Calculated properties

Calculations on the pre-reaction complex of the gas-phase ligand exchange Sc(C2H5)2Cl + Zn(C2H5)2 → Sc(C2H5)3 + Zn(C2H5)Cl (multiplicity = 1) with ωB97X-D3(BJ) yield an interatomic distance R(Sc-Cl) for the bond cleaved during the reaction of 2.36 Å, a Mayer bond order for the scandium–chlorine bond that undergoes cleavage in the reaction of 0.93, an interatomic distance R(Zn-C) for the bond cleaved during the reaction of 2.18 Å, a Mayer bond order for the zinc–carbon bond that undergoes cleavage in the reaction of 0.50, a Sc–C separation for the bond created by the reaction of 2.27 Å and a Mayer bond order of the new Sc–C bond made by the reaction of 0.55.
With ωB97X-D3(BJ), we obtain for the reactant complex of the gas-phase protolysis ScCp2Cl + N2H4 → Sc(NH2NH)Cp2 + HCl (multiplicity = 1) an interatomic distance R(Sc-Cl) for the bond cleaved during the reaction of 2.42 Å, a Mayer bond order for the scandium–chlorine bond that undergoes cleavage in the reaction of 0.90, an interatomic distance R(H-N) for the bond cleaved during the reaction of 1.02 Å, a Mayer bond order for the hydrogen–nitrogen bond that undergoes cleavage in the reaction of 0.97, a Sc–N separation for the bond created by the reaction of 2.34 Å and a Mayer bond order of the new Sc–N bond made by the reaction of 0.46.
Calculations on gaseous ScCl3(NMe3) (name: trichloro(trimethylamine)scandium) with ωB97X-D3(BJ) yield a Sc(center)–Cl(ligand) distance of 2.305 Å, a scandium–nitrogen distance of 2.225 Å, an angle between two Sc–Cl bonds of 117 degrees and a Cl-Sc-N bond angle of 100 degrees.